SevenNet-0 (machine-learned potential) run on Rh4 Sc1 Sn7 in No. 38, dopants on mutually distant sites finished: E(pair) − E(isolated defects) = 0.027 eV
hybrid DFT (HSE06) run on Fe2 V6 Zr1 in No. 12 finished: density of states N(E) averaged over approximately E_F ± 0.4 eV = 0.608 states/eV per atom
r2SCAN+D3(BJ) run on AlAs in P42/mnm, Sb substituting for As, 1 in 16 (remark: doubtful: it includes the strain energy of another functional's geometry) finished: substitutional energy = 1.02 eV
DFT (r2SCAN) run on Cr1 Ga1 V6 in No. 200 finished: a-axis lattice constant = 4.714 Å
optB88-vdW run on Ag1 Sb5 Sn4 in No. 139, neutral missing Sb atom (VSb) (next to 4 Ag and 2 Sn), relative to the pure elements, supercell of 50 atoms (remark: doubtful: it includes the strain energy of another functional's geometry) finished: formation enthalpy = 0.33 eV
hybrid DFT (HSE06) run on Ag1 Ba5 Zn4 in No. 123, (101) slab, film thickness 11.8 Å finished: density of states N(E) averaged over approximately E_F ± 0.2 eV = 0.717 states/eV per atom
MACE-MPA-0 (machine-learned potential) run on Mn3CrGa2 in Amm2 finished: bulk modulus = 120 GPa
HSEsol run on Mg2Pd3Sn3 in P63/mcm finished: density of states N(E) averaged over approximately E_F ± 0.4 eV = 0.274 states/eV per atom